Relaxed structures from a DFT study of the recoil ejection of GeO from the surface of initially bare Ge(100), with buckled dimers (p(2×2)), then modified (added O: 18.8 per nm²)

They can include metastable forms, forms that only their symmetry keeps from distorting, and reference structures, such as a clean host or a free molecule. Many lattices were held, and may come from another functional. Learned potentials proposed many of the starting structures, and made any amorphous part.

A slab (56 Ge, 16 H and 24 O atoms), relaxed in r2SCAN with the first 32 atoms held:
96
Lattice="11.3135 0 0 0 11.3135 0 0 0 26.1" pbc="T T F"
H 3.683 0.842 2.007
H 9.322 0.855 2
H 4.815 1.974 2.007
H 10.459 1.992 2
H 0.855 3.665 2
H 6.498 3.683 2.007
H 1.992 4.802 2
H 7.63 4.815 2.007
H 3.665 6.511 2
H 9.34 6.498 2.007
H 4.802 7.649 2
H 10.472 7.63 2.007
H 0.842 9.34 2.007
H 6.511 9.322 2
H 1.974 10.472 2.007
H 7.649 10.459 2
Ge 2.828 0 2.938
Ge 8.485 0 2.938
Ge 0 2.828 2.938
Ge 5.657 2.828 2.938
Ge 2.828 5.657 2.938
Ge 8.485 5.657 2.938
Ge 0 8.485 2.938
Ge 5.657 8.485 2.938
Ge 1.414 1.414 4.353
Ge 7.071 1.414 4.353
Ge 4.243 4.243 4.353
Ge 9.899 4.243 4.353
Ge 1.414 7.071 4.353
Ge 7.071 7.071 4.353
Ge 4.243 9.899 4.353
Ge 9.899 9.899 4.353
Ge 8.518 2.84 5.725
Ge 0.001 5.605 5.746
Ge 2.861 8.497 5.725
Ge 5.657 11.262 5.746
Ge 2.825 2.878 5.794
Ge 5.62 5.648 5.804
Ge 8.481 8.535 5.794
Ge 11.277 11.305 5.804
Ge 4.322 1.46 7.107
Ge 7.175 4.292 7.144
Ge 9.979 7.117 7.107
Ge 1.518 9.949 7.144
Ge 9.828 1.419 7.237
Ge 4.171 7.076 7.237
Ge 1.395 4.253 7.287
Ge 7.051 9.91 7.287
Ge 6.113 2.486 8.407
Ge 0.457 8.142 8.407
Ge 2.985 0.05 8.536
Ge 8.642 5.707 8.536
Ge 7.888 0.573 8.563
Ge 2.231 6.23 8.563
Ge 0.075 2.661 8.679
Ge 5.732 8.318 8.679
O 5.233 3.183 9.829
O 10.89 8.84 9.829
Ge 9.852 4.094 9.878
Ge 4.195 9.751 9.879
Ge 1.257 0.921 10.017
Ge 6.914 6.577 10.017
O 8.492 3.002 10.397
O 2.835 8.658 10.397
Ge 5.706 4.588 10.85
Ge 0.049 10.245 10.85
Ge 2.636 5.591 10.894
Ge 8.292 11.247 10.893
O 1.942 3.958 11.044
O 7.597 9.615 11.044
O 10.4 4.952 11.343
O 4.742 10.608 11.345
O 4.28 5.398 11.544
O 9.935 11.054 11.544
O 1.578 1.336 11.742
O 7.238 6.991 11.74
O 7.492 1.029 12.091
Ge 7.892 2.755 12.061
O 1.836 6.685 12.091
Ge 2.234 8.412 12.061
O 6.454 3.765 12.271
O 0.797 9.421 12.271
Ge 1.876 2.915 12.486
Ge 7.533 8.57 12.484
Ge 10.388 4.397 13.034
Ge 4.733 10.052 13.035
O 9.112 3.17 13.254
O 3.453 8.829 13.256
O 3.311 2.785 13.471
O 0.564 3.553 13.494
O 8.969 8.445 13.471
O 6.218 9.2 13.494
O 4.411 0.162 13.987
O 10.057 5.82 13.985
Ge 4.77 1.946 14.148
Ge 10.424 7.601 14.147
